crystal & space group & system & measured & theory & remark & result \\
\hline
Ga6Al2Se5S3 & P3m1 & +3% biaxial strain in the (0001) plane & - & r2SCAN+D3(BJ) & doubtful & mean electron effective mass 0.60 electron masses \\
Ca3Nb2O8 & R-3m & - & Ca3Nb2O8 (phase not stated): density = 4.23 g/cm³ & hybrid DFT (HSE06) & - & density 3.816 g/cm³; mean distance to the nearest neighbour 1.938 Å; lattice constant a 5.920 Å; lattice constant c 18.67 Å; mean distance from the Ca site to its first shell of neighbours 2.372 Å \\
Ti3VC2N2 & R-3m & - & - & PET-OMAD-S (machine-learned potential) & - & lowest optical phonon at the zone centre (negative if imaginary) 165.1 cm⁻¹ \\
In2GaSb3 & C2/m & Immm order & - & PET-MAD-S 1.6 (machine-learned potential) & doubtful & volume 26.6 Å³ per atom \\
Fe9Ge & C2/m & spins ferromagnetic & - & DFT (PBEsol) & - & net magnetic moment 1.93 μB per atom \\
Lu2BiO2 & I4/mmm & at 4 GPa & - & WC & - & density of states within about 0.2 eV of the Fermi level 0.109 states/eV per atom \\
WTi2Se6 & P-6m2 & - & - & r2SCAN+rVV10 & - & volume 22.3 Å³ per atom \\
Ba4SrCaN2Bi2 & Cmmm & - & - & DFT (PBEsol) & - & formation energy -0.89 eV per atom \\
NiAg7 & Fm-3m & - & - & DFT (PBEsol) & - & density of states within about 0.4 eV of the Fermi level 0.385 states/eV per atom; shear modulus (Hill average) 40.17 GPa; Young's modulus (Hill average) 109.1 GPa; highest zone-centre vibration of the computed cell 203.5 cm⁻¹; Poisson's ratio (Hill average) 0.358; longitudinal speed of sound in a polycrystal 4.131 km/s \\
Ta5WCo4 & P4/mmm & - & - & MACE-MPA-0 (machine-learned potential) & - & formation energy -0.11 eV per atom \\
MgSc2SiSe6 & R-3 & - & - & DFT (PBEsol) & - & mean electron effective mass 0.85 electron masses \\
FePt5 & P4/mmm & spins up-up-down & - & DFT (r2SCAN) & - & net magnetic moment 0.21 μB per atom \\
PuI3 & - & freestanding sheet & - & hybrid DFT (HSE06) & - & net magnetic moment 1.25 μB per atom \\
Y3AlTe6 & R-3 & on the lattice of Sc3AlTe6 & - & hybrid DFT (HSE06) & - & calculated band gap 0.62 eV \\
V4Pd4AgAu3 & C2 & -1% biaxial strain in the (001) plane & - & PBEsol+DMFT & - & largest lasting moment of a d shell in the paramagnet 0.850 μB; largest instantaneous moment of a d shell 2.211 μB; mass enhancement of the quasiparticles 1.662 \\
Ge3S2Te4 & P3m1 & +1% biaxial strain in the (0001) plane & - & MVS & - & density of states within about 0.2 eV of the Fermi level 0.447 states/eV per atom \\
Ba2MnPtN & P4/mmm & at 4 GPa & - & DFT (PBEsol) & - & volume 21.8 Å³ per atom \\
MgY2Ni9 & R3m & -0.75% biaxial strain in the (10-10) plane & - & SevenNet-0 (machine-learned potential) & - & volume 13.8 Å³ per atom \\
TaNi7 & P-6m2 & - & - & DFT (r2SCAN) & - & formation energy -0.09 eV per atom \\
AuCu4In & Cmmm & - & - & PET-OMat-S (machine-learned potential) & without LO-TO splitting & highest zone-center phonon frequency 209 cm⁻¹ \\
TiNb2Ge & Cmcm & - & - & hybrid DFT (HSE06) & - & formation energy -0.33 eV per atom \\
BaInVF6 & P3m1 & spins 120° spiral & - & WC & - & largest spin moment on one atom 1.795 μB \\
Pb3MgO & Pm-3m & - & - & HSEsol+SOC & - & calculated band gap 0.00 eV \\
Sr2CuSb2O8 & C2/m & - & - & PBEsol+DMFT & - & largest lasting moment of a d shell in the paramagnet 0.843 μB; largest instantaneous moment of a d shell 0.936 μB \\
Pt6Cu8SnPb & P-1 & -1.5% biaxial strain in the (001) plane & - & PET-OMat-S (machine-learned potential) & - & volume 14.5 Å³ per atom \\
MgSbAlTe4 & I-4 & - & - & hybrid DFT (HSE06) & - & volume 35.2 Å³ per atom \\
Al5GaPBi2Sb3 & Cm & - & - & SevenNet-0 (machine-learned potential) & - & shear modulus (Hill average) 16.44 GPa; Young's modulus (Hill average) 44.10 GPa; Poisson's ratio (Hill average) 0.341; longitudinal speed of sound in a polycrystal 3.771 km/s; transverse speed of sound in a polycrystal 1.851 km/s; elastic Debye temperature 200.6 K \\
Sc3Cd2In & P4/mmm & - & - & BEEF-vdW & - & density of states within about 0.2 eV of the Fermi level 1.055 states/eV per atom \\
MnFe2MgN & P4/mmm & +1% biaxial strain in the (001) plane & - & hybrid DFT (HSE06) & - & calculated band gap 0.00 eV \\
Sc2S3 & Fddd & +2.4% biaxial strain in the (001) plane & - & DFT (PBEsol) & - & hole mass (harmonic mean over directions) 0.406 m_e; energy relative to the unstrained cell 8.935 meV/atom; mean in-plane stress, positive in tension 2.794 GPa \\
Cd6Au & R-3 & - & - & DFT (PBEsol) & - & lowest optical phonon at the zone centre (negative if imaginary) 38.43 cm⁻¹ \\
MoAs2 & Cmc21 & -1% biaxial strain in the (001) plane & - & r2SCAN-L & - & density of states within about 0.2 eV of the Fermi level 0.194 states/eV per atom; energy relative to the unstrained cell 3.182 meV/atom; mean in-plane stress, positive in tension -2.914 GPa \\